B3LYP-D4/C-PCM with no outer waters gives the aqueous [Ca(C2H4O7P2)(H2O)4]²⁻ ion (distorted pentagonal bipyramidal, singlet, ligand bound by 3 phosphoryl O, protonated at alcohol O; ligand, in any protonation state: 1-hydroxyethane-1,1-diphosphonate) a shortest bond length from Ca to the ligand's phosphoryl O of 2.291 Å, a longest bond length from Ca to the ligand's phosphoryl O of 2.595 Å, a d_min(Ca–OH2) of 2.402 angstrom and a longest Ca–O(H2O) bond of 2.473 angstrom.